1. Al2Cr2S5 in P1: r2SCAN noncollinear (NCL) energy gain ΔE vs. the lowest collinear (CL) state 0.0 meV per magnetic atom, energy lowering due to spin noncollinearity with the structure frozen 0.0 meV per magnetic atom, energy gain of noncoplanar order over the lowest coplanar or collinear state 0.0 meV per magnetic atom, energy gain of the lowest magnetic state found (collinear or noncollinear) over the trial's own order 0.0 meV per magnetic atom, resultant moment per magnetic site with spin orientations relaxed 0.00 μ_B, magnetisation with non-collinear order allowed 0.00 T
2. FeCr3S6 in P-1: r2SCAN noncollinear (NCL) energy gain ΔE vs. the lowest collinear (CL) state 0.0 meV per magnetic atom, energy lowering due to spin noncollinearity with the structure frozen 0.0 meV per magnetic atom, energy gain of noncoplanar order over the lowest coplanar or collinear state 0.0 meV per magnetic atom, energy gain of the lowest magnetic state found (collinear or noncollinear) over the trial's own order 0.0 meV per magnetic atom, resultant moment per magnetic site with spin orientations relaxed 1.00 μ_B, magnetisation with non-collinear order allowed 0.26 T
3. Sr2FeOsO6 in I4/m: r2SCAN noncollinear (NCL) energy gain ΔE vs. the lowest collinear (CL) state 0.0 meV per magnetic atom, energy lowering due to spin noncollinearity with the structure frozen 0.0 meV per magnetic atom, energy gain of noncoplanar order over the lowest coplanar or collinear state 0.0 meV per magnetic atom, energy gain of the lowest magnetic state found (collinear or noncollinear) over the trial's own order 0.0 meV per magnetic atom, resultant moment per magnetic site with spin orientations relaxed 0.00 μ_B, magnetisation with non-collinear order allowed 0.00 T
4. Li3Fe3Te2O12 in P1: r2SCAN noncollinear (NCL) energy gain ΔE vs. the lowest collinear (CL) state 0.0 meV per magnetic atom, energy lowering due to spin noncollinearity with the structure frozen 0.0 meV per magnetic atom, energy gain of noncoplanar order over the lowest coplanar or collinear state 0.0 meV per magnetic atom, energy gain of the lowest magnetic state found (collinear or noncollinear) over the trial's own order 0.0 meV per magnetic atom, resultant moment per magnetic site with spin orientations relaxed 1.67 μ_B, magnetisation with non-collinear order allowed 0.28 T
5. Li2FeScO4 in Imma: r2SCAN+U noncollinear (NCL) energy gain ΔE vs. the lowest collinear (CL) state 0.0 meV per magnetic atom, energy lowering due to spin noncollinearity with the structure frozen 0.0 meV per magnetic atom, energy gain of noncoplanar order over the lowest coplanar or collinear state 0.0 meV per magnetic atom, energy gain of the lowest magnetic state found (collinear or noncollinear) over the trial's own order 0.0 meV per magnetic atom, resultant moment per magnetic site with spin orientations relaxed 0.00 μ_B, magnetisation with non-collinear order allowed 0.00 T
6. Fe2O3 (iron sesquioxide) in Cmc21: r2SCAN+U noncollinear (NCL) energy gain ΔE vs. the lowest collinear (CL) state 0.0 meV per magnetic atom, energy lowering due to spin noncollinearity with the structure frozen 0.0 meV per magnetic atom, energy gain of noncoplanar order over the lowest coplanar or collinear state 0.0 meV per magnetic atom, energy gain of the lowest magnetic state found (collinear or noncollinear) over the trial's own order 0.0 meV per magnetic atom, resultant moment per magnetic site with spin orientations relaxed 0.00 μ_B, magnetisation with non-collinear order allowed 0.00 T
7. hexagonal MnScO3: r2SCAN noncollinear (NCL) energy gain ΔE vs. the lowest collinear (CL) state 10.8 meV per magnetic atom, energy lowering due to spin noncollinearity with the structure frozen 11.1 meV per magnetic atom, energy gain of noncoplanar order over the lowest coplanar or collinear state 0.0 meV per magnetic atom, energy gain of the lowest magnetic state found (collinear or noncollinear) over the trial's own order 10.8 meV per magnetic atom, angle between the nearest non-collinear spins 120 °, resultant moment per magnetic site with spin orientations relaxed 0.00 μ_B
8. CrSbO4 in I41md: r2SCAN+U noncollinear (NCL) energy gain ΔE vs. the lowest collinear (CL) state 0.0 meV per magnetic atom, energy lowering due to spin noncollinearity with the structure frozen 0.0 meV per magnetic atom, energy gain of noncoplanar order over the lowest coplanar or collinear state 0.0 meV per magnetic atom, energy gain of the lowest magnetic state found (collinear or noncollinear) over the trial's own order 0.0 meV per magnetic atom, resultant moment per magnetic site with spin orientations relaxed 0.00 μ_B, magnetisation with non-collinear order allowed 0.00 T